First-principles data

Calculations on the (001) surface plane of CsKO (C2/m, no. 12) (13.5 Å film) with HSE06 yield an IP of 2.4 eV.
Calculations on the (0001) surface plane of Ca3WN3 (P6_3/m, no. 176) (10.0 Å film) with PBEsol yield a near-Fermi-level density of states (DOS, window half-width ≈ 0.2 eV) of 0.450 states/eV per atom.